Simulation summary

## a-InGaZnO (In:Ga:Zn = 3:1:2), O atom (bonded to 2 In and 2 Zn at 1.89 to 2.64 Å), quenched structure 7, no defects
r²SCAN with semicore states results
remark: such values missed their lab check; a learned potential made the glass; the sign means little, as η is near 1
quadrupole coupling C_Q of ¹⁷O: 1.40 MHz

## a-InGaZnO (In:Ga:Zn = 5:1:6), O atom (bonded to 1 In, 1 Ga and 1 Zn; 2.92 Å from the defect) at an O vacancy holding two H (charge +2; as one H on metal and a hydroxyl; the missing O was bonded to 2 In and 1 Ga; nearest metals Ga at 1.7 Å, In at 2.1 Å, Zn at 3.2 Å, In at 3.3 Å and Zn at 3.4 Å)
r2SCAN results
remark: such values missed their lab check; a learned potential made the glass
quadrupole coupling C_Q of ¹⁷O: 4.36 MHz
field-gradient asymmetry η: 0.51

## amorphous indium gallium oxide with an atomic In:Ga ratio of 3:1, O atom (bonded to 2 In and 1 Ga; to 3 In and 1 Ga without the defect; 2.38 Å from the defect) at interstitial H (charge -1; as a hydroxyl; nearest metals Ga at 2.4 Å, Ga at 2.5 Å, In at 2.7 Å, Ga at 2.8 Å and In at 3.0 Å)
HSE06 on r²SCAN geometries results
remark: such values missed their lab check; a learned potential made the glass; it may ionize in a larger cell; metals trap two of the electrons, and in HSE06 such forms are almost never as stable as charge +1; includes a lasting rearrangement of the glass; the sign means little, as η is near 1
quadrupole coupling C_Q of ¹⁷O: 3.10 MHz

## a-InGaZnO₄ (low density, 4.75 g/cc), O atom (bonded to 3 In and 1 Ga; 2.61 Å from the defect) at interstitial H (charge -1; as H on metal; nearest metals Ga at 1.7 Å, In at 2.0 Å, In at 2.4 Å, In at 3.2 Å and Ga at 3.4 Å)
LAK on r²SCAN geometries results
remark: such values missed their lab check; a learned potential made the glass; usually not the lowest form at this charge
quadrupole coupling C_Q of ¹⁷O: -1.58 MHz

## a-InGaZnO (In:Ga:Zn = 2:1:1), O atom (bonded to 4 In; 3.34 Å from the defect) at interstitial H (charge -1; as a hydroxyl; nearest metals Zn at 2.5 Å, Zn at 2.6 Å, In at 2.6 Å, In at 2.8 Å and Ga at 2.8 Å)
LAK on r²SCAN geometries results
remark: such values missed their lab check; a learned potential made the glass; metals trap two of the electrons, and in HSE06 such forms are almost never as stable as charge +1; includes a lasting rearrangement of the glass; the sign means little, as η is near 1
quadrupole coupling C_Q of ¹⁷O: -2.67 MHz

## a-InGaZnO (In:Ga:Zn = 2:1:2), O atom (bonded to 2 In and 2 Zn at 2.02 to 2.19 Å), quenched structure 2, no defects
LAK on r²SCAN geometries results
remark: such values missed their lab check; a learned potential made the glass
quadrupole coupling C_Q of ¹⁷O: 3.24 MHz

## a-In₂O₃, O atom (bonded to 4 In; 3.67 Å from the defect) at an O vacancy (charge +2; the missing O was bonded to 3 In; nearest metals In at 2.5 Å, In at 2.7 Å, In at 2.8 Å, In at 2.9 Å and In at 3.6 Å)
r2SCAN results
remark: such values missed their lab check; a learned potential made the glass
quadrupole coupling C_Q of ¹⁷O: 1.54 MHz
field-gradient asymmetry η: 0.35

## a-InGaZnO (In:Ga:Zn = 1:3:2), O atom (bonded to 1 In, 1 Ga and 1 Zn; 2.26 Å from the defect) at an O vacancy (charge +2; the missing O was bonded to 1 In and 3 Ga; nearest metals Ga at 2.2 Å, In at 2.3 Å, Ga at 2.5 Å, Ga at 2.6 Å and Ga at 3.0 Å)
HSE06 on r²SCAN geometries results
remark: such values missed their lab check; a learned potential made the glass
quadrupole coupling C_Q of ¹⁷O: 4.94 MHz

## amorphous indium gallium oxide with an atomic In:Ga ratio of 1:1, O atom (bonded to 3 In and 1 Ga; 3.01 Å from the defect) at an O vacancy (charge 0; the missing O was bonded to 1 In and 3 Ga; nearest metals In at 1.5 Å, Ga at 1.6 Å, Ga at 2.7 Å, Ga at 2.7 Å and Ga at 3.1 Å)
LAK on r²SCAN geometries results
remark: such values missed their lab check; a learned potential made the glass; includes a lasting rearrangement of the glass
quadrupole coupling C_Q of ¹⁷O: 4.10 MHz

## amorphous indium zinc oxide with an atomic In:Zn ratio of 5:1, O atom (bonded to 4 In at 2.15 to 2.24 Å), quenched structure 1, no defects
r2SCAN results
remark: such values missed their lab check; a learned potential made the glass
quadrupole coupling C_Q of ¹⁷O: 2.94 MHz
field-gradient asymmetry η: 0.09

## amorphous In-Ga-Zn oxide (In:Ga:Zn = 1:3:6), O atom (bonded to 1 In, 1 Ga and 1 Zn; 3.59 Å from the defect) at interstitial H (charge -1; as a hydroxyl; nearest metals Zn at 2.5 Å, Ga at 2.5 Å, In at 2.6 Å, Zn at 2.6 Å and Zn at 2.9 Å)
LAK on r²SCAN geometries results
remark: such values missed their lab check; a learned potential made the glass; metals trap two of the electrons, and in HSE06 such forms are almost never as stable as charge +1; includes a lasting rearrangement of the glass
quadrupole coupling C_Q of ¹⁷O: 3.81 MHz

## a-InGaZnO (In:Ga:Zn = 1:1:2), O atom (bonded to 2 In and 2 Zn; 2.92 Å from the defect) at interstitial H (charge -1; as a hydroxyl; nearest metals Zn at 2.5 Å, Zn at 2.5 Å, Zn at 2.6 Å, Ga at 2.7 Å and In at 2.8 Å)
HSE06 on r²SCAN geometries results
remark: such values missed their lab check; a learned potential made the glass; metals trap two of the electrons, and in HSE06 such forms are almost never as stable as charge +1; includes a lasting rearrangement of the glass
quadrupole coupling C_Q of ¹⁷O: 4.22 MHz

## a-InGaZnO (In:Ga:Zn = 2:1:3), O atom (bonded to 1 In and 3 Zn; 3.35 Å from the defect) at an O vacancy holding one H (charge -1; as H on metal; the missing O was bonded to 1 In, 2 Ga and 1 Zn; nearest metals Ga at 1.3 Å, In at 1.7 Å, Zn at 2.7 Å, Ga at 3.1 Å and Zn at 3.3 Å)
HSE06 on r²SCAN geometries results
remark: such values missed their lab check; a learned potential made the glass; metals trap two of the electrons, and in HSE06 such forms are almost never as stable as charge +1
quadrupole coupling C_Q of ¹⁷O: -3.31 MHz

## a-InGaZnO (In:Ga:Zn = 5:1:3), O atom (bonded to 1 In, 1 Ga and 1 Zn; 2.84 Å from the defect) at an O vacancy holding one H (charge +1; as H on metal; the missing O was bonded to 2 In, 1 Ga and 1 Zn; nearest metals Ga at 2.0 Å, In at 2.3 Å, In at 2.5 Å, Zn at 2.5 Å and In at 3.4 Å)
LAK on r²SCAN geometries results
remark: such values missed their lab check; a learned potential made the glass
quadrupole coupling C_Q of ¹⁷O: 4.68 MHz

## a-InGaZnO (In:Ga:Zn = 1:2:1), O atom (bonded to 1 In, 2 Ga and 1 Zn; 3.93 Å from the defect) at an O vacancy holding one H (charge +1; as H on metal; the missing O was bonded to 3 Ga; nearest metals Ga at 1.9 Å, Ga at 2.3 Å, Ga at 2.3 Å, Zn at 2.5 Å and Ga at 3.4 Å)
r2SCAN results
remark: such values missed their lab check; a learned potential made the glass
quadrupole coupling C_Q of ¹⁷O: 3.11 MHz
field-gradient asymmetry η: 0.23

## a-InGaZnO (In:Ga:Zn = 4:2:3), O atom (bonded to 1 In, 1 Ga and 1 Zn; 3.70 Å from the defect) at an O vacancy (charge +2; the missing O was bonded to 2 In and 2 Zn; nearest metals Zn at 2.3 Å, In at 2.5 Å, Zn at 2.6 Å, In at 3.1 Å and In at 3.3 Å)
r2SCAN results
remark: such values missed their lab check; a learned potential made the glass
quadrupole coupling C_Q of ¹⁷O: 4.20 MHz
field-gradient asymmetry η: 0.29